{"formula": "HfO2 (Pbcn, SG 60) with titanium at 6.25% of cation sites", "case": "Hf30Ti2O64 SQS supercell, one configuration, matched to the polar phase's (111) plane at +3% biaxial strain, own lowest-energy orientation", "xc": "LDA", "remark": "not checked against measurements", "total energy relative to the ferroelectric orthorhombic (Pca2_1) film [meV per formula unit]": 56.4}
{"formula": "one Ag atom on suspended graphene with a C mono-vacancy under 6% tensile biaxial strain", "xc": "r2SCAN+rVV10", "remark": "not checked against measurements; leaving the opening costs more", "trans-sheet penetration energy barrier measured from the as-landed position [eV]": 1.20}
{"formula": "reaction Me-amd* + O* → CH3NC(CH3)NCH2* + OH* on Ru(10-11)", "case": "Me-amd: N,N'-dimethylacetamidinate", "xc": "rev-vdW-DF2", "remark": "this method missed its lab check", "activation energy relative to the separately adsorbed reactants [eV]": 1.49}
{"formula": "OH-terminated amorphous Ta2O5 (4.7 OH nm⁻²)", "case": "tricarbonyl(2,3-dimethylbutadiene)ruthenium adsorbed, 1.27 nm² periodic slab model", "xc": "transition-state theory on HSE06-D3(BJ)//r2SCAN+rVV10", "remark": "not checked against measurements; one patch of a glass that a learned potential made; the slab has a lower form", "Arrhenius activation energy of molecular desorption at 250 °C [eV]": 1.23, "log10 of the rate constant for non-dissociative desorption in s⁻¹ at 150 °C": 3.6, "log10 of the rate constant for non-dissociative desorption in s⁻¹ at 250 °C": 6.4, "log10 of the rate constant for non-dissociative desorption in s⁻¹ at 350 °C": 8.3, "log10 of the rate constant for non-dissociative desorption in s⁻¹ at 450 °C": 9.6}
{"formula": "gaseous TaMe⁻", "case": "quartet, anion of: methyltantalum", "xc": "r2SCAN-D4//ωB97X-D3(BJ)", "remark": "the doublet is spin-contaminated, so the true gap may differ much", "doublet-state electronic energy with respect to the quartet state [eV]": 0.31}
{"formula": "sapphire (Al2O3)", "case": "substitutional Se impurity at the O site (Se_O), defect charge q = 0, orientation-averaged", "xc": "PBEsol (partly with r2SCAN force constants) + T-matrix and Boltzmann transport", "remark": "the same calculation in r2SCAN missed its lab check", "defect concentration giving Δκ_L/κ_L,0 = −10% at room temperature [per cm³]": 2.2e+19, "defect concentration giving Δκ_L/κ_L,0 = −50% at room temperature [per cm³]": 3.6e+20}
{"formula": "OH-terminated amorphous SiO2 (4.1 OH nm⁻²)", "case": "reaction O-[C6H15Si]* + MoO2Cl2 → O-MoOCl2(O[C6H15Si])* at a full inhibitor layer of butyl(dimethylamino)dimethylsilane (bound by SiMe2(nBu)(NMe2) + H* → SiC6H15* + C2H7N; 2.1 per nm²), 1.45 nm² periodic slab model", "xc": "HSE06-D3(BJ)//r2SCAN+rVV10", "remark": "not checked against measurements; one patch of a glass that a learned potential made; the slab has a lower form", "apparent activation energy relative to the separated reactants [eV]": 1.37, "surface reaction barrier starting from the adsorbed state [eV]": 2.06, "E(adsorbed products) − E(separated reactants) [eV]": -0.53}
{"formula": "wurtzite AlN", "sg": "P63mc", "case": "interstitial Ti", "xc": "HSE06", "distance between Ti and its nearest neighbor N in the +4 charge state [Å]": 1.80, "distance between Ti and its nearest neighbor N in the +3 charge state [Å]": 1.84, "distance between Ti and its nearest neighbor N in the +2 charge state [Å]": 2.01, "distance between Ti and its nearest neighbor N in the +1 charge state [Å]": 2.12, "distance between Ti and its nearest neighbor N in the 0 charge state [Å]": 2.14}